Simulation summary

Crystal  Symmetry  Theory  Remark  ΔEf [eV atom⁻¹]
Hf2Ti2In2AlGa  Pmm2  MS-B86bl  doubtful: it includes the strain energy of another functional's geometry  -0.35
RhCuSn3  #107  LDA  doubtful: it includes the strain energy of another functional's geometry  -0.04
MoCo7  Pmmm  r2SCAN  -  0.09
AuGa3As2Se2  #115  TM  -  -0.24
Cd3InTa2Pd18  #107  SOGGA11  doubtful: it includes the strain energy of another functional's geometry  -0.40
Nb2BiS6  #12  MACE-MPA-0 (machine-learned potential)  doubtful: it relaxed to a cell whose proportions differ from the given one's by over 8%  -0.64
BaSr4La  #38  BEEF-vdW  doubtful: it includes the strain energy of another functional's geometry  0.10
C20H28O4  #2  SevenNet-l3i5 (machine-learned potential)  doubtful: it includes the strain energy of another functional's geometry  -0.18